## face-centered cubic Ta
WC results
remark: doubtful: it includes the strain energy of another functional's geometry
energy difference ΔE with respect to the Cccm phase: 150.7 meV per atom